Simulation summary

With RPA@PBEsol//r2SCAN+rVV10, we obtain for HfCl₄ adsorbate on non-crystalline SiO₂ with an areal density of 4.1 OH groups per nm² (molecular adsorbate, areal density 0.69 nm⁻²) (remark: not checked against measurements; distant slab atoms move, so it may depend on the cell's size; one small patch, and a learned potential made the glass; the surface is metastable, as it has a lower form) an adsorption energy (negative if bound) of -1.08 eV. With HSE06-D3//r2SCAN+rVV10, we obtain for BMe3 adsorbed on amorphous HfO2 with 6.7 OH per nm² (coverage 0.84 per nm², intact) (remark: not checked against measurements; one small patch, and a learned potential made the glass) an adsorption energy (negative if bound) of -0.90 eV. With rev-vdW-DF2//r2SCAN+rVV10, we obtain for SiH2Cl2 adsorbed on Si(111), with one Cl on each top Si atom (coverage 0.87 per nm², intact) (remark: not checked against measurements) an adsorption energy (negative if bound) of -0.23 eV. With ωB97M-V//r2SCAN+rVV10, we obtain for H2S adsorbed on fluorinated anatase TiO2(001), with 4.7 terminal F per nm² (coverage 0.78 per nm², intact) (remark: not checked against measurements; the real surface's reconstruction is left out) an adsorption energy (negative if bound) of -0.57 eV. Calculations on SOCl₂ over Ru(0001) partly covered by a (2×2) O adlayer of one-quarter monolayer in hcp threefold hollows (molecular adsorbate, areal density 0.99 nm⁻²) with vdW-DF2 (remark: not checked against measurements; at best metastable, as a reacted form is lower in r2SCAN+rVV10) yield an adsorption energy (negative if bound) of -0.58 eV. Calculations on atomic N adsorbed on Mo(110), with half a layer of O in threefold hollows (2×1) (θ = 0.89 nm⁻²) with r2SCAN+rVV10 (remark: not checked against measurements) yield an adsorption energy (negative if bound) of -5.98 eV and an adsorption energy referenced to half a gas-phase N₂ molecule of -1.19 eV. Calculations on SiCl₄(ads) on β-Si₃N₄(0001), surface termination 6.0 NH₂/nm² + 6.0 NH/nm² (molecular adsorbate, areal density 0.67 nm⁻²) with r2SCAN+rVV10 (remark: not checked against measurements) yield an adsorption energy (negative if bound) of -0.43 eV. With rev-vdW-DF2//r2SCAN+rVV10, we obtain for WOF4 adsorbed on hydroxylated α-Al2O3(0001), with 15.3 bridging OH per nm² (coverage 0.73 per nm², intact) (remark: not checked against measurements) an adsorption energy (negative if bound) of -1.18 eV. Calculations on SiH₃F/C54-TiSi₂(111) (Si-terminated) with r2SCAN+rVV10//rev-vdW-DF2 (remark: the same calculation in rev-vdW-DF2 missed its lab check; some starts fell apart, so it may be short-lived) yield an adsorption energy E_ads (negative = bound) of -0.50 eV and a formation energy E_f with respect to gaseous HF, SiH₄ and H₂ of -1.66 eV.